Computed values

At the SCAN level, a neutral Ge vacancy (site 1 of 4) in SiGe (P3m1) (32-atom cell, Ge-rich) (remark: doubtful: it includes the strain energy of another functional's geometry) shows a formation energy E_f of 3.72 eV. According to PET-OMat-S (machine-learned potential), a neutral carbon self-interstitial in HfTa4C5 (Immm) (30-atom cell, from the pure elements) has a formation energy E_f of 4.99 eV. According to PET-OMat-S (machine-learned potential), a neutral Se vacancy (6-fold site) in Ti3Se4 (P63/m) (28-atom cell, Ti-rich) has a formation energy E_f of 1.50 eV. At the DFT (LDA) level, a neutral interstitial hydrogen atom in ZrNCl (R-3m) (24-atom cell, from the pure elements) (remark: doubtful: it includes the strain energy of another functional's geometry) shows a formation energy E_f of 0.94 eV. At the DFT-PBE level, a neutral germanium vacancy defect (4-fold site) in CaBe2Ge2 (P4/nmm) (30-atom cell, from the pure elements) shows a formation energy E_f of 0.84 eV. At the SevenNet-l3i5 (machine-learned potential) level, a neutral zirconium vacancy defect in zinc-blende ZrC (32-atom cell, C-rich) shows a formation energy E_f of 6.44 eV. According to DFT-PBEsol, a neutral titanium-on-lead antisite in Pb2TiNbO6 (P4/mmm) (30-atom cell, from the pure elements) has a formation energy E_f of -1.14 eV. At the r2SCAN+rVV10 level, a neutral chromium vacancy defect in AuCrO2 (C2/m) (32-atom cell, from the pure elements) (remark: doubtful: it includes the strain energy of another functional's geometry) shows a formation energy E_f of 5.92 eV.